Simulation summary

## CH2OH* ⟶ HCHO* + H* dissociation on the mixed Ru/Si-terminated (110) facet of RuSi (CsCl type)
rev-vdW-DF2 results
remark: this method missed its lab check
activation barrier from the adsorbed reactant: 0.64 eV

## the reaction AlH3(N(CH3)3)* → AlH2(N(CH3)3)* + H* on Al/Ni-terminated NiAl(110) precovered with 4.3 CO per nm², 0.94 nm² cell
rev-vdW-DF2 results
remark: this method missed its lab check on clean surfaces' barriers
activation barrier from the adsorbed reactant: 0.11 eV
energy of the transition state relative to the gas-phase reactant: -1.96 eV
energy of the transition state less that on the clean surface, both relative to the gas: -0.12 eV

## reaction Mo((CH3)3CN)(N(CH3)2)* → Mo((CH3)3CN)* + N(CH3)2* on Mo(111)
r2SCAN+rVV10//rev-vdW-DF2 results
remark: the same calculation in rev-vdW-DF2 missed its lab check
activation barrier from the adsorbed reactant: 0.85 eV

## reaction Al(N(CH3)2)(Me-amd)* → Al(Me-amd)* + N(CH3)2* on Al-terminated RuAl(100), Me-amd: N,N'-dimethylacetamidinate
optB88-vdW//rev-vdW-DF2 results
remark: the same calculation in rev-vdW-DF2 missed its lab check
activation barrier from the adsorbed reactant: 0.95 eV

## reaction Pt(CH3)(cod)* → Pt(cod)* + CH3* on Si-terminated PtSi(011) (axes b < a < c), cod: 1,5-cyclooctadiene
rev-vdW-DF2 results
remark: this method missed its lab check
activation barrier from the adsorbed reactant: 0.36 eV

## cleavage of adsorbed SiCl3N(C(CH3)(NCH3))(CH3) into surface-bound N,N'-dimethylacetamidinate and SiCl3 on the silicon-terminated (011) face of IrSi (axes chosen so that b < a < c), Me-amd: N,N'-dimethylacetamidinate
RPBE//rev-vdW-DF2 results
remark: a lower, chelated state may have been missed; only an estimate, as no saddle converged; the reactant is unbound in this method, so this means little
activation barrier from the adsorbed reactant: 0.95 eV

## Mo(NH)Br2* → MoBr2* + NH* on the Mo/N-terminated β-Mo2N(001) surface
rev-vdW-DF2 results
remark: this method missed its lab check; the saddle has no imaginary mode on a rigid slab
activation barrier from the adsorbed reactant: 0.73 eV

## scission of chemisorbed SiBr into Br and Si adatoms on Si-terminated TaSi2(10-12)
r2SCAN+rVV10//rev-vdW-DF2 results
remark: the same calculation in rev-vdW-DF2 missed its lab check; the saddle has no imaginary mode on a rigid slab; an earlier saddle may be higher
activation barrier from the adsorbed reactant: 0.74 eV

## rearrangement of adsorbed Ta(CH3O)3(NH2) to adsorbed Ta(CH3OH)(CH3O)2(NH) on the N-terminated (10-11) surface of ε-TaN
r2SCAN+rVV10//rev-vdW-DF2 results
remark: the same calculation in rev-vdW-DF2 missed its lab check
activation barrier from the adsorbed reactant: 1.22 eV

## reaction Rh(acac)(cod)* → Rh(CH3C(O)CHC(CH2)O)(cod)* + H* on Rh(111) precovered with 10.2 H per nm², 1.57 nm² cell, acac: acetylacetonate, cod: 1,5-cyclooctadiene
rev-vdW-DF2 results
remark: this method missed its lab check on clean surfaces' barriers
activation barrier from the adsorbed reactant: 0.59 eV
energy of the transition state less that on the clean surface, both relative to the gas: 0.49 eV

## reaction ScCp2Cl* → Sc(cyclo[CCHCHCHCH])CpCl* + H* on Al/Sc-terminated Al3Sc(111)
optB88-vdW//rev-vdW-DF2 results
remark: the same calculation in rev-vdW-DF2 missed its lab check
activation barrier from the adsorbed reactant: 0.68 eV
energy of the transition state relative to the gas-phase reactant: -0.83 eV

## CH2N* → CH2* + N* on the Si-terminated (10-11) surface of hexagonal MoSi2
rev-vdW-DF2 results
remark: this method missed its lab check
activation barrier from the adsorbed reactant: 0.98 eV

## the reaction SiHN(CH3)2* → N(CH3)2* + SiH* on W(110)
r2SCAN+rVV10//rev-vdW-DF2 results
remark: the same calculation in rev-vdW-DF2 missed its lab check
activation barrier from the adsorbed reactant: 0.33 eV

## reaction Ti(CH3CH(CH3)O)4(NH2)* → Ti(CH3CH(CH3)OH)(CH3CH(CH3)O)3(NH)* on N/Ti-terminated TiN(100)
rev-vdW-DF2 results
remark: this method missed its lab check
activation barrier from the adsorbed reactant: 1.60 eV

## the reaction HCHO* → CH2* + O* on Ir(111) precovered with 13.6 F per nm², 1.03 nm² cell
rev-vdW-DF2 results
remark: this method missed its lab check on clean surfaces' barriers; the barrier may be too high, as the path starts above the reactants' lowest state
activation barrier from the adsorbed reactant: 1.54 eV
reverse activation barrier from the separately adsorbed products: 0.17 eV

## dissociation of adsorbed CoH into adsorbed Co and adsorbed H on Al/Co-terminated CoAl(110)
r2SCAN+rVV10//rev-vdW-DF2 results
remark: the same calculation in rev-vdW-DF2 missed its lab check; the energy of spin polarization is rev-vdW-DF2's; the slab's lower magnetic state isn't used
activation barrier from the adsorbed reactant: 0.04 eV

## elementary step *Cp → *cyclo[CCHCHCHCH] + *H on the Ni/Si termination of NiSi(111)
rev-vdW-DF2 results
remark: this method missed its lab check
activation barrier from the adsorbed reactant: 1.64 eV

## the reaction SiBr* → Br* + Si* on Si-terminated tetragonal WSi2(112)
r2SCAN+rVV10//rev-vdW-DF2 results
remark: the same calculation in rev-vdW-DF2 missed its lab check
activation barrier from the adsorbed reactant: 0.23 eV

## decomposition of adsorbed CCHCHCHCCHC to adsorbed CCHCHCHC and adsorbed CHC on the Ni(111) surface
RPBE//rev-vdW-DF2 results
activation barrier from the adsorbed reactant: 0.64 eV

## *CH3N(CH3)CHO → *CH3N(CH3)CO + *H over Cu(111)
rev-vdW-DF2 results
remark: this method missed its lab check
activation barrier from the adsorbed reactant: 1.08 eV
energy of the transition state relative to the gas-phase reactant: 0.44 eV

## the reaction CH3CH2CH* → CH3CH2C* + H* on Co/Si-terminated CoSi(100)
RPBE//rev-vdW-DF2 results
activation barrier from the adsorbed reactant: 0.84 eV

## the reaction (EtCp)* → cyclo[C(CHCH3)CHCHCHCH]* + H* on Si-terminated NiSi2(111)
r2SCAN+rVV10//rev-vdW-DF2 results
remark: the same calculation in rev-vdW-DF2 missed its lab check
activation barrier from the adsorbed reactant: 0.72 eV

## the reaction CH2C(CH2)O* → CH2C(CH)O* + H* on Ru(10-15)
rev-vdW-DF2 results
remark: this method missed its lab check
activation barrier from the adsorbed reactant: 0.63 eV

## dissociation of adsorbed CH3CH2CH3 into CH3CH2CH2* and H* on Si-terminated Mo3Si(110)
RPBE//rev-vdW-DF2 results
remark: the barrier may be too low, as DFT didn't follow the whole path; the reactant is unbound in this method, so this means little
activation barrier from the adsorbed reactant: 1.36 eV

## the reaction SiHCH3* → CH3* + SiH* on Ni-terminated δ-Ni2Si(100) (axes b < a < c)
RPBE//rev-vdW-DF2 results
activation barrier from the adsorbed reactant: 1.06 eV

## elementary step *Al(N(CH3)2)2F → *Al(N(CH3)2)F + *N(CH3)2 over the Al–Rh-terminated RhAl (110) facet
rev-vdW-DF2 results
remark: this method missed its lab check
activation barrier from the adsorbed reactant: 0.70 eV
energy of the transition state relative to the gas-phase reactant: -2.04 eV

## *SiI3N(CH3)2 decomposition to *N(CH3)2 + *SiI3 over the Si-terminated (021) facet of ZrSi2 (lattice constants c < a < b)
rev-vdW-DF2 results
remark: this method missed its lab check; the path may rise further; only an estimate, as no saddle converged
activation barrier from the adsorbed reactant: 0.05 eV
energy of the transition state relative to the gas-phase reactant: -1.02 eV

## the reaction cyclo[CCHCH2CHCHCH]* → cyclo[CCHCHCHCHCH]* + H* on Co(0001)
optB88-vdW//rev-vdW-DF2 results
remark: the same calculation in rev-vdW-DF2 missed its lab check
activation barrier from the adsorbed reactant: 0.76 eV

## SiH2F* dissociation to SiH2* and F* on C54-phase TiSi2(131) with mixed Si/Ti termination (indexed with a < b < c)
rev-vdW-DF2 results
remark: this method missed its lab check
activation barrier from the adsorbed reactant: 0.06 eV

## Al(CH3)Cl2(a) → AlCl2(a) + CH3(a), IrAl(110), Al/Ir termination
RPBE//rev-vdW-DF2 results
remark: an earlier saddle may be higher; only an estimate, as no saddle converged
activation barrier from the adsorbed reactant: 0.16 eV
energy of the transition state relative to the gas-phase reactant: -0.77 eV

## CCN* → CN* + C* on the Si-terminated (011) surface of MnP-type RhSi (b < a < c)
r2SCAN+rVV10//rev-vdW-DF2 results
remark: the same calculation in rev-vdW-DF2 missed its lab check
activation barrier from the adsorbed reactant: 2.01 eV

## COH_ads → CO_ads + H_ads on aluminum-terminated theta-phase CuAl2(001)
rev-vdW-DF2 results
remark: this method missed its lab check
activation barrier from the adsorbed reactant: 0.95 eV